{"compound": "tetragonal Mg2LaInSi", "space_group": "I4mm", "method": "SCAN", "near-Fermi-level density of states (DOS, window half-width ≈ 0.2 eV) [states/eV per atom]": 0.552}
{"compound": "Cu2ZnSiS4", "space_group": "Pc", "method": "DFT (PBEsol)", "wavenumber of the lowest-lying optical phonon at the Brillouin zone centre (negative if imaginary) [cm⁻¹]": 67.74}
{"compound": "tetragonal RhPdZnAl", "space_group": "P4mm", "method": "N12", "remark": "doubtful: it relaxed to a cell whose proportions differ from the given one's by over 8%; without LO-TO splitting", "highest Γ-point phonon frequency [cm⁻¹]": 309}
{"compound": "tetragonal CdZnGeSe4", "space_group": "I-4", "system": "uniaxial strain ∥ [100]: -1.2%", "method": "PET-MAD-S 1.6+D3(BJ) (machine-learned potential)", "strain-induced change in total energy [meV per atom]": 0.227, "uniaxial stress σ (positive in tension) [GPa]": -0.295}
{"compound": "orthorhombic NbSi", "space_group": "Cmcm", "system": "keeping the ZrSi lattice", "method": "rSCAN", "near-Fermi-level density of states (DOS, window half-width ≈ 0.2 eV) [states/eV per atom]": 0.605, "mean carrier speed at the Fermi energy [10⁵ m/s]": 4.747}
{"compound": "cubic Y6InSnC2", "space_group": "Fm-3m", "method": "r2SCAN+SOC", "near-Fermi-level density of states (DOS, window half-width ≈ 0.2 eV) [states/eV per atom]": 0.295}
{"compound": "Cu7Ga", "space_group": "Fm-3m", "method": "r2SCAN meta-GGA", "dimensionless electron–phonon coupling λel-ph": 0.189, "electronic mean free path at T = 300 K [nm]": 24.07}
{"compound": "Ru2Ga3", "space_group": "I4/mmm", "system": "+1.5% uniaxial strain along [100]", "method": "HSE06 hybrid DFT", "cell volume per atom [Å3/atom]": 14}
{"compound": "triclinic TaTiW8", "space_group": "P-1", "method": "rev-vdW-DF2", "remark": "doubtful: it includes the strain energy of another functional's geometry", "formation energy per atom [eV atom⁻¹]": -0.1}
{"compound": "monoclinic CdZn3Se3Te", "space_group": "Cm", "method": "PET-OMAD-S (machine-learned potential)", "cell volume per atom [Å3/atom]": 25}
{"compound": "orthorhombic Sr2PdPtGe6", "space_group": "Amm2", "method": "HSE06 hybrid DFT", "B0 [GPa]": 83}
{"compound": "triclinic KNaCdSiS2Se2", "space_group": "P1", "method": "PET-MAD-S 1.6 (machine-learned potential)", "remark": "without LO-TO splitting", "highest Γ-point phonon frequency [cm⁻¹]": 529}
{"compound": "orthorhombic CsLi2Bi", "space_group": "Pmmn", "method": "DFT (PBEsol)", "formation energy per atom [eV atom⁻¹]": -0.5}
{"compound": "triclinic InGaSTe", "space_group": "P1", "method": "r2SCAN+D3(BJ)", "max. Γ phonon freq. (computed cell) [cm⁻¹]": 306.0}
{"compound": "monoclinic Mg2CdSe3", "space_group": "Cc", "method": "SevenNet-0 (machine-learned potential)", "formation energy per atom [eV atom⁻¹]": -1.0}
{"compound": "orthorhombic Cs3NbO2S2", "space_group": "Imm2", "method": "DFT (PBEsol)", "remark": "without LO-TO splitting", "highest Γ-point phonon frequency [cm⁻¹]": 812}